Ru3Ge (Pm-3m, #221) | PET-OMat-S (machine-learned potential) | frequency of the lowest Γ-point optical mode (negative values denote imaginary frequencies): -87.44 1/cm